Computed values

bare, unpassivated (100) TiN, C atom (in C5H2F5O2; bonded to 3 F and C) of reacted hexafluoroacetylacetone (enol) (split into C5H2F5O2 (on Ti) and F (on Ti)), at a coverage of 0.86/nm² / r2SCAN+rVV10 (remark: other products may be lower) / smallest bonded C–F distance 1.33 angstrom / largest bond length d(C–F) 1.41 angstrom / length of the C–C bond 1.50 angstrom / z − z(top heavy atom of the adsorbate-free surface) 3.2 angstrom